Computed values

* FPb (space group R3̄m): hybrid DFT (HSE06) calculated band gap 0.0 eV
* cristobalite-type NOP (space group I2₁2₁2₁): hybrid DFT (HSE06) calculated band gap 6.7 eV
* Mn₂O₆Ti (space group P4₂/mnm): DFT (r2SCAN) calculated band gap 0.9 eV
* Sn2ClF3 (space group P213): DFT (r2SCAN) calculated band gap 4.0 eV
* CsMgF3 (space group Pm-3m): hybrid DFT (HSE06) calculated band gap 9.1 eV
* RuIrO5 (space group P21/c): r2SCAN+U+rVV10 calculated band gap 0.0 eV
* ZnTa2N4 (space group R-3): DFT (r2SCAN) calculated band gap 3.0 eV
* ZrRuP2 (space group Cmcm): r2SCAN+rVV10 calculated band gap 0.0 eV
* MgB2C2 (space group Pnnm): hybrid DFT (HSE06) calculated band gap 2.2 eV
* NiTiSiO5 (space group P1): r2SCAN+U calculated band gap 2.5 eV
* NbNSe (space group R-3m): hybrid DFT (HSE06) calculated band gap 0.4 eV
* Fe₂Na₂O₉Ru₂ (space group P3̄c1): hybrid DFT (HSE06) calculated band gap 2.4 eV
* CoMgTe₄Zn₂ (space group I4̄2m): DFT (r2SCAN) calculated band gap 1.2 eV
* NiSc2O5 (space group P-1): r2SCAN+U calculated band gap 0.0 eV
* Ba₂CoN₂Ni (space group C2/m): DFT (r2SCAN) calculated band gap 0.0 eV
* AsIZn₂ (space group I4̄2d): hybrid DFT (HSE06) calculated band gap 2.1 eV
* AcFrPo₂ (space group P6₃/mmc): hybrid DFT (HSE06) calculated band gap 2.3 eV
* NdPd₂Sb (space group P2₁/c), spin polarization neglected: r2SCAN+rVV10 (remark: 4f levels left out) calculated band gap 0.0 eV
* ClI₂Sb (space group P2₁): hybrid DFT (HSE06) calculated band gap 2.7 eV
* As₄MoNb₄ (space group I4/m): DFT (PBEsol) calculated band gap 0.0 eV
* Ba₅Fe₄KMgO₁₉RbW₂ (space group P3m1): DFT (r2SCAN) calculated band gap 1.7 eV
* Ca3GeS (space group Cmcm): r2SCAN+rVV10 calculated band gap 0.0 eV
* Mo₂N₅Ti₃ (space group R3̄m): DFT (r2SCAN) calculated band gap 0.0 eV
* Ca₂Si (space group P4/nmm): DFT (r2SCAN) calculated band gap 0.3 eV; vs observed: Ca2Si (Pnma): band gap = 0.9 eV (298 K, from conductivity slope or optical absorption edge, not stated which)